Task: estimate the PBEsol+DMFT result for a Fe<sub>Ni</sub> center in nickel tantalate [P4<sub>2</sub>/mnm, no. 136] (sublattice concentration 1/4).
Answer: largest lasting moment of a d shell in the paramagnet 3.787 μB and largest instantaneous moment of a d shell 3.819 μB

Task: estimate the HSE result for a v<sub>Rh</sub> (q = 0) center (12-fold site) in Rh<sub>3</sub>Ge<sub>2</sub> [P-3m1, no. 164] (supercell of 30 atoms, under germanium-rich conditions) (remark: doubtful: it includes the strain energy of another functional's geometry).
Answer: defect formation energy 0.8 eV

Q: What does HSE give for the (100) surface of Cu2GeSe3 [Cmc21] (17.5 Å film)?
A: The ionization energy is 5.3 eV.

Q: What does GGA-PBEsol give for Nb<sub>5</sub>Mn<sub>4</sub>Ru [P4/mmm, no. 123]?
A: The lowest optical phonon at the zone centre (negative if imaginary) is 52.64 cm⁻¹.

Q: What does HSE12s give for FeAs<sub>4</sub> [C2/m, no. 12]?
A: The calculated band gap is 0.6 eV.

Task: estimate the r²SCAN+rVV10 result for Fe substituting for Sn in CaSnO3 [Pnma] (1 in 8).
Answer: net spin moment of the cell 4 μB and largest spin moment on one atom 3.316 μB

Q: What does LDA give for the (100) surface of TaNb<sub>2</sub>Al<sub>9</sub> [C2/m, no. 12] (4.3 Å thin film) (remark: doubtful: it includes the strain energy of another functional's geometry)?
A: The surface energy is 2.5 J/m2.

Task: estimate the HSE result for a Ru<sub>Ir</sub> center in FeIr<sub>4</sub>Co<sub>3</sub> [C2/m, no. 12] (sublattice concentration 1/16) (remark: doubtful: it includes the strain energy of another functional's geometry).
Answer: substitution energy 0.9 eV

Task: estimate the GGA-PBEsol result for Cd<sub>3</sub>Zn<sub>5</sub>S<sub>4</sub>Se<sub>4</sub> [P3m1, no. 156].
Answer: calculated widest gap near the Fermi level 0.699 eV and calculated gap between filled and empty levels 0.699 eV

Task: estimate the GGA-PBEsol result for the (110) surface of ScAuZnAl [F-43m, no. 216] (11.4 Å thin film).
Answer: work function 4.2 eV

Q: What does HSE give for a H<sub>i</sub> (q = 0) center in CaRh<sub>6</sub>As<sub>4</sub> [P-6m2, no. 187] (33-atom simulation cell, with respect to the elemental phases) (remark: doubtful: it includes the strain energy of another functional's geometry)?
A: The defect formation energy is 0.6 eV.

Task: estimate the vdW-DF-cx result for Se substituting for P in Nb5B2P [I4/mcm] (25% Se).
Answer: density of states within about 0.4 eV of the Fermi level 0.315 states/eV per atom

Task: estimate the HISS result for the (11-20) surface of Y2PdAs2 [P63mc] (8.5 Å film).
Answer: calculated smallest direct gap 0.791 eV

Q: What does HSE give for the (010) surface of MgBeCd2Te4 [Cm] (4.4 Å film)?
A: The electron affinity is 2.9 eV.

Task: estimate the HSE12s result for the (100) surface of TiW<sub>3</sub>N<sub>4</sub> [Imm2, no. 44] (7.1 Å thin film).
Answer: work function 4.7 eV

Task: estimate the r²SCAN result for Na substituting for Ca (site 3 of 3) in Ca5ZnO6 [C2/m] (1 in 20).
Answer: net spin moment of the cell 0.999 μB and largest spin moment on one atom 0.074 μB